First-principles data

Ga-doped a-Ti$_{0.50}$Si$_{0.50}$/Si contact (wide sample 1, dopant on Si site 1 in plane 2, coordination: 1 Ti + 4 Si) by r²SCAN (our DFT code, unrelaxed) → segregation energy ΔE$_{seg}$ vs. bulk -1.07 eV, ΔΦ$_{Bn}$ 0.0854 eV
S substituting for Ge in plane 3 (site 8, 3 Ge and 1 Si neighbors) at the a-Ti$_{0.50}$(Si,Ge)0.50/Si$_{0.5}$Ge$_{0.5}$ interface, wide sample 1 by r²SCAN (VASP, relaxed) → segregation energy ΔE$_{seg}$ vs. bulk -1.60 eV, ΔΦ$_{Bn}$ -0.414 eV, ΔV on dopant incorporation 3.16 Å3
As for Si in the film (site 7, with 7 Ti, 2 Ge and 1 Si as neighbours) at a contact of amorphous Ti0.50(Si,Ge)0.50 on Si0.5Ge0.5, wide sample 3 by PET-MAD (a learned potential, unrelaxed) → segregation energy ΔE$_{seg}$ vs. bulk -0.492 eV
B for Si in plane 1 (site 2, with 1 Ti and 4 Si as neighbours) at a contact of amorphous Ti0.33Si0.67 on Si, sample 3 by r²SCAN (VASP, relaxed) → segregation energy ΔE$_{seg}$ vs. bulk -0.419 eV, ΔΦ$_{Bn}$ -0.0179 eV, ΔV on dopant incorporation -18.5 Å3
In substituting for Si in plane 2 (site 2, 4 Si neighbors) at the a-Ti$_{0.33}$Si$_{0.67}$/Si interface, sample 4 by PET-MAD (a learned potential, unrelaxed) → segregation energy ΔE$_{seg}$ vs. bulk -0.078 eV
Sb-on-Ge defect in atomic layer 3 (site 4, next to 2 Ge and 2 Si atoms) of the Si$_{0.5}$Ge$_{0.5}$/amorphous Ti$_{0.50}$(Si,Ge)0.50 junction, sample 3 by r²SCAN (VASP, relaxed) → segregation energy ΔE$_{seg}$ vs. bulk -0.802 eV, ΔΦ$_{Bn}$ -0.400 eV, ΔV on dopant incorporation 12.6 Å3
Al substituting for Si in plane 4 (site 1, 4 Si neighbors) at the a-Ti$_{0.50}$Si$_{0.50}$/Si interface, sample 11 by r²SCAN (VASP, relaxed, force limit: 0.01) → segregation energy ΔE$_{seg}$ vs. bulk -0.87 eV, ΔΦ$_{Bn}$ 0.482 eV, ΔV on dopant incorporation 2.06 Å3
Se substituting for Ge in plane 1 at the interface of amorphous Ti$_{0.50}$(Si,Ge)0.50 on Si$_{0.5}$Ge$_{0.5}$ (site 3, with 3 Ti, 2 Ge and 1 Si neighbors, sample 2) by r²SCAN (VASP, relaxed) → segregation energy ΔE$_{seg}$ vs. bulk -1.76 eV, ΔΦ$_{Bn}$ 0.0677 eV, ΔV on dopant incorporation 8.88 Å3
Ga-on-Ge defect in atomic layer 5 (site 3, next to 1 Ge and 3 Si atoms) of the Si$_{0.5}$Ge$_{0.5}$/amorphous Ti$_{0.33}$(Si,Ge)0.67 junction, sample 4 by r²SCAN (VASP, relaxed, force limit: 0.02, k points: 6) → segregation energy ΔE$_{seg}$ vs. bulk -0.278 eV, ΔΦ$_{Bn}$ 0.853 eV, ΔV on dopant incorporation 0.541 Å3
Sn for Si in plane 3 (site 3, with 4 Si as neighbours) at a contact of amorphous Co0.50Si0.50 on Si, sample 2 by HSE06 + spin-orbit coupling → segregation energy ΔE$_{seg}$ vs. bulk 0.00832 eV, ΔΦ$_{Bn}$ -0.0234 eV
substitutional P on Si site 2 (3 Ge and 1 Si neighbors) in layer 2 of the a-Ti$_{0.50}$(Si,Ge)0.50/Si$_{0.5}$Ge$_{0.5}$ interface (sample 11) by r²SCAN (VASP, relaxed) → segregation energy ΔE$_{seg}$ vs. bulk -0.445 eV, ΔΦ$_{Bn}$ -0.714 eV, ΔV on dopant incorporation -0.573 Å3
S substituting for Si in plane 1 (site 2, 4 Si neighbors) at the a-Ti$_{0.33}$Si$_{0.67}$/Si interface, sample 4 by r²SCAN (VASP, relaxed) → segregation energy ΔE$_{seg}$ vs. bulk -1.39 eV, ΔΦ$_{Bn}$ -0.372 eV, ΔV on dopant incorporation 1.46 Å3
P for Si in plane 4 (site 7, with 4 Si as neighbours) at a contact of amorphous Ti0.50Si0.50 on Si, wide sample 5 by PET-MAD (a learned potential, unrelaxed) → segregation energy ΔE$_{seg}$ vs. bulk -0.022 eV
As-doped a-Ti$_{0.50}$Si$_{0.50}$/Si contact (wide sample 1, dopant on Si site 7 in plane 2, coordination: 2 Ti + 4 Si) by HSE06 + spin-orbit coupling → segregation energy ΔE$_{seg}$ vs. bulk -0.608 eV, ΔΦ$_{Bn}$ -0.110 eV
interstitial Al in the amorphous film of an a-Ti$_{0.50}$(Si,Ge)0.50/Si$_{0.5}$Ge$_{0.5}$ contact (site 1, 1 Ti, 2 Ge and 2 Si neighbors, sample 12) by r²SCAN (VASP, relaxed) → segregation energy ΔE$_{seg}$ vs. bulk 0.0691 eV, ΔΦ$_{Bn}$ -0.212 eV, ΔV on dopant incorporation 4.54 Å3
Sn for Si in plane 2 (site 4, with 2 Ti and 4 Si as neighbours) at a contact of amorphous Ti0.50Si0.50 on Si, sample 9 by r²SCAN (VASP, relaxed) → segregation energy ΔE$_{seg}$ vs. bulk -0.595 eV, ΔΦ$_{Bn}$ 0.130 eV, ΔV on dopant incorporation 7.26 Å3
Sn substituting for Si in plane 5 (site 1, 4 Si neighbors) at the a-Mo$_{0.33}$Si$_{0.67}$/Si interface, sample 2 by HSE06 + spin-orbit coupling → segregation energy ΔE$_{seg}$ vs. bulk 0.112 eV, ΔΦ$_{Bn}$ -0.0157 eV
P for Si in the film (site 1, with 1 Ni and 3 Si as neighbours) at a contact of amorphous Ni0.50Si0.50 on Si, sample 3 by r²SCAN (VASP, relaxed) → segregation energy ΔE$_{seg}$ vs. bulk -0.901 eV, ΔΦ$_{Bn}$ -0.091 eV, ΔV on dopant incorporation 0.730 Å3
As substituting for Si in plane 5 (site 1, 4 Si neighbors) at the a-Mo$_{0.33}$Si$_{0.67}$/Si interface, sample 1 by r²SCAN (VASP, relaxed) → segregation energy ΔE$_{seg}$ vs. bulk -0.314 eV, ΔΦ$_{Bn}$ -0.870 eV, ΔV on dopant incorporation 2.43 Å3
antimony incorporated in the film on the Si site surrounded by 2 Ti and 4 Si atoms (site 1) in wide sample 4 of silicon contacted with amorphous Ti$_{0.50}$Si$_{0.50}$ by HSE06 + spin-orbit coupling → segregation energy ΔE$_{seg}$ vs. bulk -1.32 eV, ΔΦ$_{Bn}$ 0.0891 eV
Sb substituting for Si in plane 5 (site 3, 4 Si neighbors) at the a-Ni$_{0.50}$Si$_{0.50}$/Si interface, sample 4 by r²SCAN (VASP, relaxed) → segregation energy ΔE$_{seg}$ vs. bulk -0.529 eV, ΔΦ$_{Bn}$ -1.29 eV, ΔV on dopant incorporation 8.18 Å3
Se for Si in the film (site 10, with 7 Ti and 2 Si as neighbours) at a contact of amorphous Ti0.50Si0.50 on Si, sample 21 by r²SCAN (VASP, relaxed, k points: 4) → segregation energy ΔE$_{seg}$ vs. bulk -1.40 eV, ΔΦ$_{Bn}$ -0.0578 eV, ΔV on dopant incorporation 4.93 Å3
Sb substituting for Si in plane 5 (site 4, 4 Si neighbors) at the a-Zr$_{0.50}$Si$_{0.50}$/Si interface, sample 2 by PET-MAD (a learned potential, unrelaxed) → segregation energy ΔE$_{seg}$ vs. bulk -0.11 eV
As substituting for Si in plane 4 (site 1, 4 Si neighbors) at the a-Zr$_{0.50}$Si$_{0.50}$/Si interface, sample 1 by r²SCAN (VASP, relaxed) → segregation energy ΔE$_{seg}$ vs. bulk -0.519 eV, ΔΦ$_{Bn}$ -0.805 eV, ΔV on dopant incorporation 1.81 Å3